Calculated properties

formula & space group & system & method & remark & substitution energy E$_{sub}$ [eV] \\
\hline
ordered Ta$_{0.5}$Nb$_{0.5}$N & Pmm2 & C$_{\mathrm{N}}$ center (next to 2 Nb and 4 Ta), 1 in 16 & PET-OMAD-S (machine-learned potential) & - & 1.7 \\
Ge3Si5 & Pm & Sb substituting for Ge (site 2 of 3), 1 in 12 & MACE-MPA-0 (machine-learned potential) & - & 0.5 \\
graphite (C) & P6$_3$/mmc & B$_{\mathrm{C}}$ center (site 1 of 2), 1 in 36 & RPBE & doubtful: it includes the strain energy of another functional's geometry & 1.1 \\
Ag$_3$AsS$_4$ & P$\bar{4}$3m & Si$_{\mathrm{As}}$ center, 1 in 4 & DFT-LDA & doubtful: it includes the strain energy of another functional's geometry & -2.2 \\
ordered Ta$_{0.5}$Nb$_{0.5}$P & Imm2 & W$_{\mathrm{Ta}}$ center, 1 in 9 & MACE-MPA-0 (machine-learned potential) & - & 0.9 \\
TaMo$_3$S$_6$Se$_2$ & Pm & N$_{\mathrm{S}}$ center (site 2 of 6), 1 in 12 & r2SCAN+D3(BJ) & - & 1.4 \\
ZrMoS4 & P-6m2 & V substituting for Zr, 1 in 4 & r²SCAN & doubtful: it includes the strain energy of another functional's geometry & 1.4 \\
As$_2$S$_3$ & C2/m & C$_{\mathrm{As}}$ center (6-fold site), 1 in 12 & DFT-LDA & doubtful: it includes the strain energy of another functional's geometry & 2.8 \\
YAl3In2N6 & P3m1 & C substituting for N (site 1 of 6), 1 in 24 & r2SCAN+D3(BJ)-ATM & - & 4.3 \\
Nb2AlN3 & C2/m & O substituting for N (next to 3 Al and 3 Nb), 1 in 18 & r²SCAN & doubtful: it includes the strain energy of another functional's geometry & -2.0 \\
ordered W$_{0.5}$Mo$_{0.5}$S$_2$ & P$\bar{6}$m2 & Sb$_{\mathrm{Mo}}$ center, 1 in 4 & r²SCAN & doubtful: it includes the strain energy of another functional's geometry & 5.7 \\
Nb2Cd3P4 & P-43m & Al substituting for Cd, 1 in 12 & GGA-PBEsol & - & -1.0 \\